First-principles data

bare ZrN(100) following oxygen adsorption, 14.3 × 10¹⁴ cm⁻² O added, reaction O(g) → O(surface), simulation cell with a 0.84 nm² cross-section parallel to the surface
functional: r²SCAN+rVV10
remark: not checked against measurements; a rebuilt layer, which a real surface needn't reach; the slab may be too thin
coverage-averaged reaction energy, 0 → this coverage: -6.78 eV

initially bare In0.5Ga0.5As(110), after adsorbing 8.2 Cl per nm², reaction Cl(g) → Cl(surface), 1.46 nm² cell
functional: rev-vdW-DF2//r²SCAN+rVV10
remark: r2SCAN+rVV10 missed its lab check on metals; a rebuilt layer, which a real surface needn't reach; the alloy is an ordered stand-in
coverage-averaged reaction energy, 0 → this coverage: -3.07 eV

NH2/H-terminated GaN(10-10) (NH2 on every top Ga, H on every top N) with 1.0 NH2 nm⁻² exchanged for F, reaction NH2(surface) + HF(g) → F(surface) + NH3(g), simulation cell with a 0.99 nm² cross-section parallel to the surface
functional: HSE06//r²SCAN+rVV10
remark: not checked against measurements
coverage-averaged reaction energy, 0 → this coverage: -1.00 eV

I adsorbed on clean W(110), coverage 1.2 nm⁻², reaction HI(g) → I(surface) + 1/2 H2(g), simulation cell with a 0.85 nm² cross-section parallel to the surface
functional: RPBE//r²SCAN+rVV10
remark: r2SCAN+rVV10 missed its lab check
coverage-averaged reaction energy, 0 → this coverage: -1.93 eV

initially bare Rh(100), after adsorbing 13.9 H per nm², reaction H(g) → H(surface), 1.15 nm² cell
functional: rev-vdW-DF2//r²SCAN+rVV10
remark: r2SCAN+rVV10 missed its lab check; r2SCAN+rVV10's magnetism here may be an artefact
coverage-averaged reaction energy, 0 → this coverage: -2.92 eV

Si(111), each top Si atom capped by one H, after adsorption of 3.5 HCl nm⁻², reaction HCl(g) → HCl(surface, split or whole), simulation cell with a 1.15 nm² cross-section parallel to the surface
functional: HSE06//r²SCAN+rVV10
remark: r2SCAN+rVV10 missed its lab check on metals; a rebuilt layer, which a real surface needn't reach
mean differential reaction energy over the coverage step from 2.6 per nm² to this coverage: -0.64 eV

Br-substituted a-Al2O3 (initially bare, 2.7 O nm⁻² replaced, 2 Br for each), reaction O(surface) + Br2(g) → 2 Br(surface) + 1/2 O2(g), simulation cell with a 1.11 nm² cross-section parallel to the surface
functional: RPBE//r²SCAN+rVV10
remark: not checked against measurements; a rebuilt layer, which a real surface needn't reach; one patch of a glass that a learned potential made
coverage-averaged reaction energy, 0 → this coverage: 0.55 eV

Ge(100)-(2×1) + 1 Cl per dimer atom + 6.3 O/nm², reaction 1/2 O2(g) → O(surface), simulation cell with a 1.28 nm² cross-section parallel to the surface
functional: rev-vdW-DF2//r²SCAN+rVV10
remark: r2SCAN+rVV10 missed its lab check on metals; a rebuilt layer, which a real surface needn't reach
coverage-averaged reaction energy, 0 → this coverage: -2.39 eV
mean differential reaction energy over the coverage step from 3.1 per nm² to this coverage: -2.50 eV

Cl adsorbed on clean Co(0001), coverage 19.0 nm⁻², reaction 1/2 Cl2(g) → Cl(surface), simulation cell with a 0.63 nm² cross-section parallel to the surface
functional: rev-vdW-DF2//r²SCAN+rVV10
remark: r2SCAN+rVV10 missed its lab check; a lower structure may exist; a rebuilt layer, which a real surface needn't reach
coverage-averaged reaction energy, 0 → this coverage: -1.31 eV
mean differential reaction energy over the coverage step from 14.3 per nm² to this coverage: -0.67 eV

previously adsorbate-free (110) face of rutile-structure GeO2 in which 2 bromine atoms take the place of each of 2.8 oxygen atoms per nm², reaction O(surface) + Br2(g) → 2 Br(surface) + 1/2 O2(g), simulation cell with a 1.07 nm² cross-section parallel to the surface
functional: rev-vdW-DF2//r²SCAN+rVV10
remark: not checked against measurements; sensitive to the slab's thickness
coverage-averaged reaction energy, 0 → this coverage: 0.60 eV

F- and NH-bearing amorphous Si3N4, restructured, with 6.9 HF/nm² adsorbed, reaction HF(g) → HF(surface, split or whole), simulation cell with a 1.16 nm² cross-section parallel to the surface
functional: r²SCAN+rVV10
remark: not checked against measurements; a rebuilt layer, which a real surface needn't reach; its edge-sharing tetrahedra may be unusually reactive; one patch of a glass that a learned potential made
coverage-averaged reaction energy, 0 → this coverage: -1.92 eV
mean differential reaction energy over the coverage step from 5.2 per nm² to this coverage: -1.52 eV

initially bare tetragonal SrTiO3(001), TiO2-ended, after adsorbing 7.4 HCl per nm², reaction HCl(g) → HCl(surface, split or whole), 1.21 nm² cell
functional: r²SCAN+rVV10
remark: not checked against measurements; a rebuilt layer, which a real surface needn't reach
coverage-averaged reaction energy, 0 → this coverage: -1.55 eV
mean differential reaction energy over the coverage step from 5.0 per nm² to this coverage: -1.15 eV

initially bare GaAs(110), after adsorbing 17.7 O per nm², reaction H2O(g) → O(surface) + H2(g), 1.35 nm² cell
functional: HSE06//r²SCAN+rVV10
remark: r2SCAN+rVV10 missed its lab check on metals; a rebuilt layer, which a real surface needn't reach
coverage-averaged reaction energy, 0 → this coverage: 0.36 eV

F adsorbed on clean Cu(100), coverage 1.0 nm⁻², reaction F(g) → F(surface), simulation cell with a 1.01 nm² cross-section parallel to the surface
functional: r²SCAN+rVV10
remark: this method missed its lab check
coverage-averaged reaction energy, 0 → this coverage: -4.17 eV

S adsorbed on clean Ru(10-10), coverage 4.4 nm⁻², reaction S(g) → S(surface), simulation cell with a 0.92 nm² cross-section parallel to the surface
functional: r²SCAN+rVV10
remark: this method missed its lab check; r2SCAN+rVV10's magnetism here may be an artefact
coverage-averaged reaction energy, 0 → this coverage: -6.15 eV

reconstructed clean C54-TiSi2(001) after adsorption of 5.1 S per nm², reaction S(g) → S(surface), simulation cell with a 1.57 nm² cross-section parallel to the surface
functional: r²SCAN+rVV10
remark: not checked against measurements; a rebuilt layer, which a real surface needn't reach
coverage-averaged reaction energy, 0 → this coverage: -5.24 eV

Br adsorbed on clean Ag(111), coverage 6.9 nm⁻², reaction Br(g) → Br(surface), simulation cell with a 0.86 nm² cross-section parallel to the surface
functional: RPBE//r²SCAN+rVV10
remark: r2SCAN+rVV10 missed its lab check; a rebuilt layer, which a real surface needn't reach
coverage-averaged reaction energy, 0 → this coverage: -2.02 eV

bare InP(110) following hydrogen adsorption, 10.9 × 10¹⁴ cm⁻² H added, reaction H(g) → H(surface), simulation cell with a 1.47 nm² cross-section parallel to the surface
functional: RPBE//r²SCAN+rVV10
remark: r2SCAN+rVV10 missed its lab check on metals; a rebuilt layer, which a real surface needn't reach
coverage-averaged reaction energy, 0 → this coverage: -2.27 eV

rearranged form of bare monoclinic ZrO2(001), after replacing 5.6 O per nm² by S, reaction O(surface) + 1/2 S2(g) → S(surface) + 1/2 O2(g), simulation cell with a 1.07 nm² cross-section parallel to the surface
functional: RPBE//r²SCAN+rVV10
remark: not checked against measurements; a rebuilt layer, which a real surface needn't reach
coverage-averaged reaction energy, 0 → this coverage: 1.73 eV

Cl-covered buckled-dimer Si0.5Ge0.5(100)-p(2×2) (1.6 Cl per nm², starting from the bare surface), reaction Cl(g) → Cl(surface), simulation cell with a 1.23 nm² cross-section parallel to the surface
functional: HSE06//r²SCAN+rVV10
remark: r2SCAN+rVV10 missed its lab check on metals; one random arrangement of the alloy
coverage-averaged reaction energy, 0 → this coverage: -3.69 eV

(010) face of orthorhombic NiSi (Pnma, b shortest), initially bare, with oxygen adsorbed at an areal density of 3.5 atoms nm⁻², reaction H2O(g) → O(surface) + H2(g), simulation cell with a 1.13 nm² cross-section parallel to the surface
functional: RPBE//r²SCAN+rVV10
remark: not checked against measurements; a rebuilt layer, which a real surface needn't reach; the starting surface has a lower form
coverage-averaged reaction energy, 0 → this coverage: -0.89 eV

H adsorbed on clean Nb(110), coverage 26.1 nm⁻², reaction 1/2 H2(g) → H(surface), simulation cell with a 0.92 nm² cross-section parallel to the surface
functional: r²SCAN+rVV10
remark: this method missed its lab check
coverage-averaged reaction energy, 0 → this coverage: -0.82 eV
mean differential reaction energy over the coverage step from 19.5 per nm² to this coverage: -0.58 eV

initially bare Ir(100), after adsorbing 10.2 Br per nm², reaction Br(g) → Br(surface), 1.18 nm² cell
functional: r²SCAN+rVV10
remark: this method missed its lab check
coverage-averaged reaction energy, 0 → this coverage: -2.82 eV

S adsorbed on clean Al(100), coverage 6.3 nm⁻², reaction S(g) → S(surface), simulation cell with a 1.27 nm² cross-section parallel to the surface
functional: RPBE//r²SCAN+rVV10
remark: r2SCAN+rVV10 missed its lab check; a rebuilt layer, which a real surface needn't reach
coverage-averaged reaction energy, 0 → this coverage: -4.51 eV

initially bare cubic TaN(100), after replacing 5.2 N per nm² by 3 F each, reaction N(surface) + 3 HF(g) → 3 F(surface) + NH3(g), 0.77 nm² cell
functional: RPBE//r²SCAN+rVV10
remark: not checked against measurements; a rebuilt layer, which a real surface needn't reach; r2SCAN+rVV10's magnetism here may be an artefact; the slab may be too thin; the starting surface has a lower form
coverage-averaged reaction energy, 0 → this coverage: -3.66 eV
mean differential reaction energy over the coverage step from 2.6 per nm² to this coverage: -3.67 eV

diamond(111), with one H on each top C atom, after adsorbing 9.1 O per nm², reaction H2O(g) → O(surface) + H2(g), simulation cell with a 0.88 nm² cross-section parallel to the surface
functional: RPA@PBEsol//r²SCAN+rVV10
remark: r2SCAN+rVV10 missed its lab check on metals
coverage-averaged reaction energy, 0 → this coverage: 0.72 eV

I-for-H exchanged 4H-SiC(0001) (3.1 per nm²) starting from one H on every top Si, reaction H(surface) + HI(g) → I(surface) + H2(g), simulation cell with a 0.98 nm² cross-section parallel to the surface
functional: HSE06//r²SCAN+rVV10
remark: r2SCAN+rVV10 missed its lab check on metals; on the hexagonally stacked one of this polytype's two terraces
coverage-averaged reaction energy, 0 → this coverage: -0.54 eV
mean differential reaction energy over the coverage step from 1.0 per nm² to this coverage: -0.53 eV